Simulation summary

ordered Sn$_{0.25}$Si$_{0.25}$Ge$_{0.5}$ (R3m, rhombohedral), -1.5% (0001) biaxial strain
functional: rev-vdW-DF2
DOS within ~0.2 eV of E$_F$: 0.074 states/eV per atom
strain energy: 4.932 meV per atom
average in-plane stress (σ$_{xx}$ + σ$_{yy}$)/2 (tensile > 0): -2.037 GPa

Li$_2$CuAs (lithium copper arsenide) (P6$_3$/mmc, hexagonal)
functional: r2SCAN
DOS within ~0.2 eV of E$_F$: 0.072 states/eV per atom

Ir-Cu-Ga compound IrCuGa$_4$ (P4/mmm, tetragonal)
functional: HSE06
DOS within ~0.2 eV of E$_F$: 0.404 states/eV per atom

Sc2CuAg (P4/mmm)
functional: OFR2
remark: doubtful
DOS within ~0.2 eV of E$_F$: 0.718 states/eV per atom
mean Fermi velocity ⟨v$_F$⟩: 3.937 10⁵ m/s

HfMoSi (hafnium molybdenum silicide) (P$\bar{6}$2m, hexagonal)
functional: HISS
DOS within ~0.2 eV of E$_F$: 0.545 states/eV per atom

Hg-Ni compound HgNi (Pm$\bar{3}$m, cubic)
functional: WC
DOS within ~0.2 eV of E$_F$: 0.623 states/eV per atom
mean Fermi velocity ⟨v$_F$⟩: 5.276 10⁵ m/s

Pt-Ag-Ti-Cu compound Pt$_4$AgTiCu$_4$ (Pmmm, orthorhombic), under 20 GPa pressure
functional: OFR2
DOS within ~0.2 eV of E$_F$: 0.472 states/eV per atom

CoGaSn (F-43m)
functional: HSE06
DOS within ~0.2 eV of E$_F$: 0.440 states/eV per atom
mean Fermi velocity ⟨v$_F$⟩: 9.233 10⁵ m/s

Ti-Nb-Al compound TiNbAl (P6$_3$/mmc, hexagonal), sheared by +1.2% between the [11$\bar{2}$0] and [1$\bar{1}$00] axes
functional: PBEsol
DOS within ~0.2 eV of E$_F$: 0.464 states/eV per atom
strain energy: 0.574 meV per atom
σ$_{shear}$: 0.943 GPa

CsKSbF6 (P3m1)
functional: PBEsol
DOS within ~0.2 eV of E$_F$: 0.477 states/eV per atom
isotropic shear modulus μ (Hill approximation): 7.22 GPa
Hill Young's modulus E$_H$: 19.42 GPa
elastic constant C$_{11}$: 35.43 GPa
elastic constant C$_{12}$: 23.36 GPa
elastic constant C$_{13}$: 14.62 GPa

AuCu3In2 (Amm2)
functional: r²SCAN+SOC
DOS within ~0.2 eV of E$_F$: 0.218 states/eV per atom

TiNb$_3$B$_4$ (titanium niobium boride) (Cm, monoclinic)
functional: r2SCAN
DOS within ~0.2 eV of E$_F$: 0.268 states/eV per atom

Rh-Pd-Cu-Al compound RhPdCuAl (F$\bar{4}$3m, cubic), under 6 GPa pressure
functional: LDA (VWN)
DOS within ~0.2 eV of E$_F$: 0.272 states/eV per atom
mean Fermi velocity ⟨v$_F$⟩: 6.379 10⁵ m/s

C3 Si2 Ta1 (P3m1, trigonal)
functional: WC
DOS within ~0.2 eV of E$_F$: 0.407 states/eV per atom

CaFe2Si2N (I4/mmm)
functional: LDA
DOS within ~0.2 eV of E$_F$: 0.536 states/eV per atom
spin polarization around the Fermi energy: -25.05 %
largest local magnetic moment (spin contribution): 1.413 μB

W2MnRu (Fm-3m)
functional: rMS-RPBEl
DOS within ~0.2 eV of E$_F$: 1.037 states/eV per atom
spin polarization around the Fermi energy: 21.88 %
largest local magnetic moment (spin contribution): 2.026 μB